[r2SCAN] amorphous oxide with a metal composition of In:Ga:Zn = 1:4:1, O atom (bonded to 1 In, 1 Ga and 1 Zn; 3.89 Å from the defect) at interstitial H (charge -1; as a hydroxyl; nearest metals Ga at 2.4 Å, Ga at 2.5 Å, Ga at 2.6 Å, Ga at 3.0 Å and In at 3.1 Å) (remark: such values missed their lab check; a learned potential made the glass; metals trap two of the electrons, and in HSE06 such forms are almost never as stable as charge +1): quadrupole coupling C_Q of ¹⁷O = 4.86 MHz, field-gradient asymmetry η = 0.35
[LAK on r²SCAN geometries] amorphous oxide with a metal composition of In:Ga:Zn = 2:3:1, O atom (bonded to 1 Ga and 2 Zn; 3.44 Å from the defect) at an O vacancy (charge 0; the missing O was bonded to 1 In and 2 Ga; nearest metals Ga at 1.6 Å, In at 1.7 Å, Ga at 2.8 Å, Ga at 3.2 Å and Ga at 3.6 Å) (remark: such values missed their lab check; a learned potential made the glass; includes a lasting rearrangement of the glass): quadrupole coupling C_Q of ¹⁷O = 3.54 MHz
[r²SCAN with semicore states] amorphous oxide with a metal composition of In:Ga:Zn = 1:1:4, O atom (bonded to 1 In, 1 Ga and 2 Zn at 1.84 to 2.19 Å), defect-free, melt-quenched sample 5 (remark: such values missed their lab check; a learned potential made the glass): quadrupole coupling C_Q of ¹⁷O = 1.53 MHz
[LAK on r²SCAN geometries] amorphous In2O3, O atom (bonded to 4 In; 3.74 Å from the defect) at interstitial H (charge -1; as a hydroxyl; nearest metals In at 2.5 Å, In at 2.6 Å, In at 2.7 Å, In at 2.8 Å and In at 2.9 Å) (remark: such values missed their lab check; a learned potential made the glass; it may ionize in a larger cell; metals trap two of the electrons, and in HSE06 such forms are almost never as stable as charge +1; includes a lasting rearrangement of the glass): quadrupole coupling C_Q of ¹⁷O = 2.21 MHz
[r2SCAN] amorphous oxide with a metal composition of In:Ga:Zn = 5:1:6, O atom (bonded to 1 In, 1 Ga and 1 Zn; 2.93 Å from the defect) at an O vacancy holding one H (charge +1; as H on metal; the missing O was bonded to 2 In and 1 Ga; nearest metals Ga at 1.8 Å, In at 2.5 Å, In at 2.5 Å, Zn at 3.2 Å and In at 3.6 Å) (remark: such values missed their lab check; a learned potential made the glass): quadrupole coupling C_Q of ¹⁷O = 4.70 MHz, field-gradient asymmetry η = 0.53
[r2SCAN] amorphous GaZnO_x (Ga/Zn = 5/1), O atom (bonded to 3 Ga; 2.69 Å from the defect) at an O vacancy holding one H (charge -1; as H on metal; the missing O was bonded to 3 Ga; nearest metals Ga at 1.6 Å, Ga at 2.1 Å, Ga at 2.2 Å, Zn at 3.2 Å and Ga at 3.6 Å) (remark: such values missed their lab check; a learned potential made the glass; metals trap two of the electrons): quadrupole coupling C_Q of ¹⁷O = 6.16 MHz, field-gradient asymmetry η = 0.14
[r2SCAN] amorphous oxide with a metal composition of In:Ga:Zn = 1:3:6, O atom (bonded to 4 Zn; to 1 Ga and 3 Zn without the defect; 2.44 Å from the defect) at an O vacancy (charge +2; the missing O was bonded to 1 Ga and 2 Zn; nearest metals Zn at 1.8 Å, Ga at 2.4 Å, Zn at 2.5 Å, Zn at 2.7 Å and Ga at 2.8 Å) (remark: such values missed their lab check; a learned potential made the glass; includes a lasting rearrangement of the glass): quadrupole coupling C_Q of ¹⁷O = 2.90 MHz, field-gradient asymmetry η = 0.59
[LAK on r²SCAN geometries] amorphous InGaZnO4 (a-InGaZnO4), O atom (bonded to 2 In and 1 Ga; 3.34 Å from the defect) at an O vacancy with one H 3.4 Å away (charge -1; as H on metal; the missing O was bonded to 3 In and 1 Ga; the metals nearest to the vacant site are Ga at 1.5 Å, Zn at 1.9 Å, Ga at 2.2 Å, Zn at 3.2 Å and Ga at 3.3 Å) (remark: such values missed their lab check; a learned potential made the glass; metals trap two of the electrons, and in HSE06 such forms are almost never as stable as charge +1): quadrupole coupling C_Q of ¹⁷O = 4.95 MHz